First-principles data

| Formula | Functional | Remark | Hole barrier [eV] |
|---|---|---|---|
| a-ZrO2 with a crystalline TaWN2 metal gate, interfacial oxygen 2 nm⁻² | r2SCAN with HSE06 band edges | a learned potential made the glass; doubtful | 3.331 |
| amorphous Si0.9Al0.1O1.95 on GaN | r2SCAN with hybrid band edges | a learned potential made the glass | 1.799 |
| a-ZrO2 with a crystalline Mo3ZrC4 metal gate, interfacial oxygen 7 nm⁻² | r2SCAN with HSE06 band edges | a learned potential made the glass; doubtful | 3.621 |
| a-HfO2 with a largely disordered Y3Rh metal gate, interfacial oxygen 2 nm⁻² | r2SCAN with HSE06 band edges | a learned potential made the glass; doubtful | 4.617 |
| Pb3W on amorphous Al2O3 | r2SCAN with HSE06 band edges | a learned potential made the glass; doubtful | 4.263 |
| amorphous Ge0.6Al0.4O1.31N0.33 on 4H-SiC | r2SCAN with hybrid band edges | a learned potential made the glass | 2.099 |
| Sr3Ti on amorphous ZrO2 | r2SCAN with HSE06 band edges | a learned potential made the glass; doubtful | 4.355 |
| a-Nb0.9Ga0.1O2.4/gallium nitride gate stack | r2SCAN with hybrid band edges | a learned potential made the glass | 1.359 |
| a-HfSiO4 with a largely disordered LaPd metal gate, interfacial oxygen 2 nm⁻² | r2SCAN with HSE06 band edges | a learned potential made the glass; doubtful | 4.96 |
| a-Al2O3 with a crystalline W3MoN4 metal gate | r2SCAN with HSE06 band edges | a learned potential made the glass; doubtful | 3.035 |
| a-Al2O3 with a largely disordered IrSr metal gate, interfacial oxygen 7 nm⁻² | r2SCAN with HSE06 band edges | a learned potential made the glass; doubtful | 4.877 |
| a-HfO2 with a crystalline Ti3WN4 metal gate | r2SCAN with HSE06 band edges | a learned potential made the glass; doubtful | 4.348 |